crystal, case, functional, length of the shortest carbon–hydrogen bond [Å], d_max(C–H) [Å], bond distance R(C–O) [Å], Δz above the uppermost heavy atom of the adsorbate-free surface [Å]
bare (1-102) surface of α-Al2O3, "C atom (bonded to 3 H and O) of intact adsorbed MeOH, adsorbed at an areal density of 0.82/nm²", r²SCAN+rVV10, 1.09, 1.10, 1.44, 2.3